CHCCCHCHC adsorbed on Ir(211) with an O precoverage of 5.5 nm⁻², 1.09 nm² cell by rev-vdW-DF2 => smallest bond length between C of the adsorbate and Ir of the surface 1.95 angstrom, length of the longest C-C bond within the adsorbed species 1.45 angstrom, longest intra-adsorbate C-H bond length 1.10 angstrom